crystal & symmetry & system & method & remark & result \\
\hline
AlCu & Pm-3m, No. 221 & in the NiAl lattice & PET-OMat-S (machine-learned potential) & without LO-TO splitting & highest Γ-point phonon frequency 301 cm-1 \\
In4BAs3Sb2 & Cm, No. 8 & (001) in-plane biaxial strain of +2%, no out-of-plane cell relaxation & PBEsol & - & ΔE vs. the undeformed cell 8.179 meV atom⁻¹; mean in-plane normal stress in the tension-positive convention 2.388 GPa \\